We ran GFN1-xTB (tight binding) on B7N4P3 (I-4m2) and found that its G_H is 208.0 GPa, its Hill-averaged Young's modulus is 492.7 GPa, its elastic stiffness coefficient c11 is 570.1 GPa, its elastic stiffness coefficient c12 is 65.52 GPa and its elastic stiffness coefficient c13 is 144.1 GPa.
When HfAsP (P4/nmm) is calculated with PET-OMat-S (machine-learned potential), the G_H is 47.34 GPa, the Hill-averaged Young's modulus is 124.0 GPa, the elastic stiffness coefficient c11 is 167.1 GPa, the elastic stiffness coefficient c12 is 68.62 GPa, the elastic stiffness coefficient c13 is 74.19 GPa and the elastic stiffness coefficient c33 is 214.1 GPa.